Calculated properties

crystal, case, theory, remark, average length of the stretching bonds [Å]
dimerized Si(100)-(2×1) slab with one Si–OH and one Si–H bond per dimer (all Si–OH on the same side of the row), "band of the symmetric C-H stretch of CH3 bonded to C (3 modes per cell) at the reacting site after the step O-H* + Hf(NEtMe)4 → O-Hf(NEtMe)3* + HNEtMe, 1.2 nm² cell", rev-vdW-DF2, the product may have lower forms, 1.102